| formula | symmetry | case | theory | remark | integrated spin density summed over all Ga sites [electrons] | integrated spin density summed over all Ge sites [electrons] | integrated spin density summed over all O sites [electrons] |
|---|---|---|---|---|---|---|---|
| rutile GeO2 | P4_2/mnm, no. 136 | Ga_Ge-Ga_Ge, 0 charge state, spin-1, near-Cs symmetry | PBEsol on HSE06 geometries | not a gapped ground state in this method | -0.01 | -0.05 | 2.06 |